Calculations on RbV3O6 (rubidium vanadium oxide) in P21/m with r²SCAN+U (remark: the magnetic order is undecided) yield a magnetic moment of 0.40 μB/atom.